According to r2SCAN, interstitial H near the interface of HfO2 on Ge(001) (0.4 Å into the Ge from interface 2, the lower (001) face of Ge against HfO2, bonded to 1 O at charge +1, bonded to 1 O at charge -1) (remark: one site in one model; one charge is only metastable; includes a wider rearrangement of the stack; the H stays a proton, with its electrons on the stack's own atoms; its depth differs with its charge; the same calculation in HSE06 missed its lab check) has a +1/-1 CTL with respect to the VBM of Ge of 0.78 eV.
At the HSE06 level, a near-interfacial V_Ge center in a GeO₂-on-Ge(001) stack (0.1 Å from interface 2 in a-GeO₂, coordinated by 1 Ge and 3 O) (remark: one site in one model; one charge is only metastable; includes a wider rearrangement of the stack; not converged with the cell's size; this method missed its lab check) shows a +2/0 CTL with respect to the VBM of Ge of -0.54 eV, a depth of the (+2/0) transition level below the Ge conduction band edge of 1.20 eV, a (+2/0) charge transition level above the a-GeO₂ VBM of 2.63 eV and an E_CBM(a-GeO₂) − ε(+2/0) of 2.55 eV.